manganese diffusion along the CSL heterointerface of Ru(0001) and Ti-terminated TiN(111), 16:13 coincidence cell, rotation angle 13.9°, TiN strained by 0.3% and 0.3%
functional: GGA-PBEsol
remark: the same calculation in r2SCAN missed its lab check; an idealized interface
activation energy for migration of the Mn–vacancy pair on Ru sites along [21̄1̄0]: 2.57 eV
activation energy for migration of the Mn–vacancy pair on Ru sites along [011̄0]: 2.57 eV
Mn interstitial(cy) migration barrier along [21̄1̄0]: 1.56 eV
Mn interstitial(cy) migration barrier along [011̄0]: 1.56 eV

Mn diffusion along the Σ7 (21-30)[0001] symmetric tilt grain boundary in hcp Ru
functional: r²SCAN
remark: this method missed its lab check
activation energy for migration of the Mn–vacancy pair on Ru sites along [0001]: 1.58 eV
activation energy for migration of the Mn–vacancy pair on Ru sites along [45̄10]: 2.28 eV
Mn interstitial(cy) migration barrier along [0001]: 1.18 eV